DFT results

Compound  System  Functional  Remark  d(O–Hf) [Å]  O(surface)-Hf(adsorbate) bond distance [Å]
amorphous HfO<sub>2</sub> bearing 6.7 OH groups per square nanometer  surface O atom (bonded to Hf, and to Hf of the adsorbate; 0.3 Å below the adsorbate-free surface's top heavy atom) beside the adsorbed product of the step O-H* + O-HfCl3* → (O)2HfCl2* + HCl (earlier: HfCl4 binds at O-H and loses Cl as HCl), coverage 0.84 per nm²  r2SCAN+rVV10  one small patch, and a learned potential made the glass; the product may have lower forms  1.96  1.94